Computed values

## Ba2UNiO6 in Fm-3m
PBEsol+U results
total magnetic moment per atom: 0.2 μ_B/atom

## Sc4RuNi in I422, external pressure of 4 GPa
HSE06 results
theoretical E_g: 0.0 eV

## ordered In0.75Ga0.25Te0.25Se0.75 in Pm, ordered, space group Pm, 28% unlike pairs
r²SCAN+D3(BJ) results
remark: doubtful: it includes the strain energy of another functional's geometry
formation energy from the elements: -0.6 eV per atom

## CrNi3Al2 in Cmmm, UUD spin structure
LDA results
highest spin magnetic moment among all atomic sites: 2.238 μB

## Ca2NCl in R-3m, +4.5% shear strain between [1-100] and [11-20]
LDA (VWN) results
remark: doubtful
CBM effective mass: 0.56 mₑ

## ordered In0.6Al0.4P in R3m
optPBE-vdW results
direction-averaged hole mass m_h (harmonic mean): 0.245 mₑ

## VAu3 in Pm-3m
SOGGA results
remark: without LO-TO splitting
highest optical phonon frequency at Γ: 181 cm⁻¹

## TiPdPb in F-43m
GLLB-SC results
direction-averaged hole mass m_h (harmonic mean): 0.702 mₑ

## FeIr7 in Fm-3m
r²SCAN-L results
total magnetic moment per atom: 0.0 μ_B/atom

## Rb2PdNiH6 in P-3m1
MACE-MPA-0 (machine-learned potential) results
bulk modulus B_0: 28 GPa

## Ru6PtPd in Fm-3m, on the lattice of Fe6PtPd
AM05 results
electronic density of states near the Fermi level (within about 0.2 eV): 0.912 states/eV per atom

## CoGe2 in C2/m, +1% biaxial strain in the (001) plane
PBEsol results
volume: 14 Å³/atom

## Ba2SnBi2 in Immm
AM05 results
electronic density of states near the Fermi level (within about 0.2 eV): 0.524 states/eV per atom

## V2CrC6 in P6/mmm, in the V2CrB6 lattice
r²SCAN+SOC results
electronic density of states near the Fermi level (within about 0.2 eV): 0.644 states/eV per atom
highest spin magnetic moment among all atomic sites: 2.360 μB
magnitude of the largest atomic orbital magnetic moment: 0.016 μB

## Ir8Ni in I4/mmm, -1% biaxial strain in the (110) plane
r2SCAN results
electronic density of states near the Fermi level (within about 0.2 eV): 1.055 states/eV per atom
E_strained − E_unstrained: 5.388 meV/atom
average in-plane normal stress (+ tensile, − compressive): -6.281 GPa

## Pd5Zn3 in Cmmm, (010)-plane biaxial strain: +3%
r2SCAN results
electronic density of states near the Fermi level (within about 0.2 eV): 0.350 states/eV per atom
E_strained − E_unstrained: 13.68 meV/atom
average in-plane normal stress (+ tensile, − compressive): 4.811 GPa

## CuTi2Te4 in C2/m
vdW-DF-C09 results
electronic density of states near the Fermi level (within about 0.2 eV): 0.787 states/eV per atom

## Hf4FeCu3 in Pmmm, +2.4% biaxial strain in the (001) plane, other dimensions held
r2SCAN results
remark: doubtful: a missing or small moment may come from starting with too little spin, or none
electronic density of states near the Fermi level (within about 0.2 eV): 0.987 states/eV per atom

## CsRbNbCl4Br2 in I-4m2
SevenNet-l3i5 (machine-learned potential) results
volume: 34 Å³/atom

## Fe3Co4Pd in Pm
PET-OMat-S (machine-learned potential) results
volume: 12 Å³/atom

## PbCdSnTe3 in P3m1, +3.6% biaxial strain in the (0001) plane, other dimensions held
r2SCAN results
nearest-neighbor distance averaged over all atoms: 3.088 Å
distance from lead to the closest atom in its first coordination shell: 3.170 Å
distance from lead to the furthest atom in its first coordination sphere: 3.502 Å

## LiZrIrSi in F-43m
LDA results
theoretical E_g: 1.4 eV

## Pt3CuAl2 in P3m1
LDA results
volume: 14 Å³/atom

## ordered Hf0.75Ti0.25S0.5Se1.5 in P3m1
MACE-MPA-0+D3(BJ) (machine-learned potential) results
remark: without LO-TO splitting
highest optical phonon frequency at Γ: 313 cm⁻¹

## Cu3Pd3In2SnSb in Pm, (001)-plane biaxial strain: +1%
r2SCAN results
unit-cell edge length a: 5.470 Å
lattice parameter b: 4.417 Å
cell parameter along the c axis: 7.501 Å
calculated density: 8.979 g cm⁻³
nearest-neighbor distance averaged over all atoms: 2.619 Å
distance from antimony to the closest atom in its first coordination shell: 2.471 Å

## ordered MoReS2.5Te0.5Se in Pm, +1.5% axial strain along [100] at fixed cross-section
r²SCAN+D3(BJ) results
electronic density of states near the Fermi level (within about 0.4 eV): 0.416 states/eV per atom
E_strained − E_unstrained: 1.990 meV/atom
σ (uniaxial, tension positive): 2.001 GPa

## ordered Ba0.5Sr0.5Zr0.5Ti0.5O3 in F-43m, ε_[001] = +4.5%, uniaxial
PBEsol+U results
remark: doubtful
direction-averaged hole mass m_h (harmonic mean): 1.254 mₑ

## Fe2NiAlC in P4/mmm
LDA results
wavenumber of the lowest-lying optical phonon at the Brillouin zone centre (negative if imaginary): 149.2 cm⁻¹

## Sr2FeIr4Ge3 in P-4m2, ε_[110] = +0.75%, uniaxial
PBEsol results
unit-cell edge length a: 4.212 Å
cell parameter along the c axis: 10.28 Å
calculated density: 11.09 g cm⁻³
nearest-neighbor distance averaged over all atoms: 2.630 Å
distance from iron to the closest atom in its first coordination shell: 2.480 Å
distance from iron to the furthest atom in its first coordination sphere: 2.480 Å

## MnTl12 in Im-3
PBEsol results
electronic density of states near the Fermi level (within about 0.4 eV): 0.544 states/eV per atom
spin polarisation near the Fermi level: -16.76 %
highest spin magnetic moment among all atomic sites: 3.954 μB

## RuAu7 in Fm-3m
r2SCAN results
electronic density of states near the Fermi level (within about 0.2 eV): 0.867 states/eV per atom

## Bi2CN2O2 in P6_3/mmc
LDA results
remark: doubtful: it includes the strain energy of another functional's geometry
formation energy from the elements: -0.7 eV per atom